- atomic S adsorbed on bare Ir(111), coverage 0.98 per nm²: rev-vdW-DF2 min. d(S–Ir), adsorbate S to surface Ir 2.31 Å